First-principles data

When AsS2Sb2 in C2/m, no. 12 is calculated with r2SCAN+rVV10, the density-of-states mass of the electrons is 0.41 mₑ, the electron mass in the lightest direction is 0.08 mₑ, the electron mass in the heaviest direction is 1.09 mₑ, the electrons' distance to the next band at their edge is 1.04 eV, the density-of-states mass of the holes is 0.41 mₑ and the hole mass in the lightest direction is 0.21 mₑ.
When I2O2Sr3 in C2/m, no. 12 is calculated with r2SCAN+rVV10, the density-of-states mass of the electrons is 0.56 mₑ, the electron mass in the lightest direction is 0.50 mₑ, the electron mass in the heaviest direction is 0.87 mₑ, the electrons' distance to the next band at their edge is 0.95 eV, the density-of-states mass of the holes is 12.75 mₑ and the hole mass in the lightest direction is 3.18 mₑ.
We ran r2SCAN on cesium tin iodide (CsSnI3) in P4/mbm, no. 127 and found that its density-of-states mass of the electrons is 0.352 mₑ, its electron mass in the lightest direction is 0.056 mₑ, its electron mass in the heaviest direction is 0.989 mₑ, its electrons' distance to the next band at their edge is 0.23 eV, its density-of-states mass of the holes is 0.086 mₑ and its hole mass in the lightest direction is 0.074 mₑ.
We ran r2SCAN+rVV10 on CaY2Te4 in P2/m and found that its density-of-states mass of the electrons is 0.58 mₑ, its electron mass in the lightest direction is 0.25 mₑ, its electron mass in the heaviest direction is 2.59 mₑ, its electrons' distance to the next band at their edge is 1.33 eV, its density-of-states mass of the holes is 0.76 mₑ and its hole mass in the lightest direction is 0.43 mₑ.